compound; case; theory; remark; proportion of sites with a stable charge of +2 [%]
an O vacancy in amorphous In-Ga-Zn oxide (In:Ga:Zn = 2:3:1); 32 sampled sites that can trap electrons, Fermi level at the conduction band minimum; DD-PBE0; "a learned potential made the glass; not checked against measurements"; 19
oxygen vacancy in amorphous mixed In–Sn oxide, metal ratio In:Sn = 5:1; over 18 sampled electron-trap-capable sites, E_C − E_F = 0 eV; DD-PBE0; "a learned potential made the glass; not checked against measurements"; 100